Formula	Case	Theory	Remark	Result
amorphous In-Ga-Zn-O (In:Ga:Zn = 5:1:3)	O atom (of a hydroxyl; neighbours Zn at 1.96 Å (which has 4 O), In at 2.20 Å (6 O), In at 2.63 Å (6 O); H at 0.997 Å; 1.0 Å from the defect) at interstitial H (charge +1; as a hydroxyl; nearest metals Zn at 2.4 Å, In at 2.5 Å, In at 2.8 Å, In at 3.0 Å and In at 3.1 Å)	HSE06 on r²SCAN geometries	such values missed their lab check; a learned potential made the glass; the sign means little, as η is near 1	¹⁷O quadrupolar coupling constant C_Q 5.06 MHz; quadrupole asymmetry parameter η 0.72
amorphous In-Ga-Zn oxide (In:Ga:Zn = 1:3:6)	O atom (bonded to 2 Ga and 2 Zn; 2.76 Å from the defect) at an O vacancy holding two H (charge +2; as one H on metal and a hydroxyl; the missing O was bonded to 1 Ga and 3 Zn; nearest metals Ga at 1.7 Å, Zn at 2.0 Å, Zn at 2.1 Å, Zn at 2.4 Å and Ga at 3.3 Å)	DFT (r2SCAN)	such values missed their lab check; a learned potential made the glass; includes a lasting rearrangement of the glass; the sign means little, as η is near 1	¹⁷O quadrupolar coupling constant C_Q 3.06 MHz; quadrupole asymmetry parameter η 0.93
amorphous In-Ga oxide (In:Ga = 1:1)	O atom (bonded to 2 In and 1 Ga; 3.91 Å from the defect) at interstitial H (charge -1; as a hydroxyl; nearest metals Ga at 2.3 Å, In at 2.5 Å, In at 2.8 Å, In at 3.1 Å and In at 3.4 Å)	LAK on r²SCAN geometries	such values missed their lab check; a learned potential made the glass; metals trap two of the electrons, and in HSE06 such forms are almost never as stable as charge +1; includes a lasting rearrangement of the glass	¹⁷O quadrupolar coupling constant C_Q 2.82 MHz
amorphous InGaZnO4 of low density (5.24 g/cm³)	O atom (bonded to 2 In and 1 Zn at 1.89 to 2.09 Å), defect-free, quenched sample 3	DFT (r2SCAN)	such values missed their lab check; a learned potential made the glass; the sign means little, as η is near 1	¹⁷O quadrupolar coupling constant C_Q -3.18 MHz; quadrupole asymmetry parameter η 0.93